DFT results

1. reaction Ru(C6H6)(chd)* → Ru(cyclo[CCHCHCHCHCH])(chd)* + H* on Ru(10-11), chd: 1,3-cyclohexadiene: rev-vdW-DF2 (remark: this method missed its lab check) transition-state energy relative to the adsorbed reactant 0.55 eV, TS energy vs. gas-phase reactant -1.41 eV